Simulation summary

At the r²SCAN level, orthorhombic lanthanum magnesium oxide La2MgO4 in Cmce, #64 shows a volume of 13.7 Å³/atom.